- Er1 F1 Mo1 O4 in P2_1/c, No. 14, point defect Zr_Er, in the growth environment that most promotes this defect: r2SCAN with HSE06 band edges (remark: further charges may be stable) midgap formation energy -0.39 eV
- La1 O9 Sb3 in Cmcm, No. 63, point defect Cl_O, 8f site at (0, 0.16, 0.62), most favorable growth conditions for the defect: r2SCAN with HSE06 band edges (remark: further charges may be stable) midgap formation energy 0.76 eV